Simulation summary

According to OFR2, a neutral vanadium vacancy (Vac_V) (next to 8 Ru) in orthorhombic Ru6SiV5 (Cmmm, #65) (36-atom cell, from the pure elements) (remark: doubtful: it includes the strain energy of another functional's geometry) has a formation energy of 1.5 eV.
According to r2SCAN+D3(BJ), a neutral Ru vacancy in RuRh2Ga3 (P-3m1) (36-atom cell, from the pure elements) (remark: doubtful: it includes the strain energy of another functional's geometry) has a formation energy of 1.0 eV.
According to r²SCAN, neutral hydrogen in an interstitial position (H_i) in rhombohedral CeN2Sr (R-3m, #166) (28-atom cell, from the pure elements) has a formation energy of 0.4 eV.
According to MACE-MPA-0 (machine-learned potential), a neutral Hf vacancy in HfZrO4 (I41/a) (24-atom cell, from the pure elements) has a formation energy of 15.9 eV.
At the SevenNet-0 (machine-learned potential) level, a neutral rhodium vacancy (V_Rh) in rhombohedral O2PdRh (R-3m, #166) (28-atom cell, from the pure elements) shows a formation energy of 0.6 eV.
According to r²SCAN, neutral boron in an interstitial position (B_i) in tetragonal InMg8 (I4/mmm, #139) (27-atom cell, Mg-rich) has a formation energy of 1.0 eV.
According to PET-OMat-S+D3(BJ) (machine-learned potential), a neutral As vacancy (3-fold site) in YHfCoAs2 (P63mc) (30-atom cell, from the pure elements) has a formation energy of 4.5 eV.
At the r²SCAN level, neutral antisite aluminum on the calcium sublattice (Al_Ca) (next to 12 Al, 1 Ca and 3 Y) in trigonal Al8Ca3Y (P3m1, #156) (36-atom cell, from the pure elements) shows a formation energy of 1.6 eV.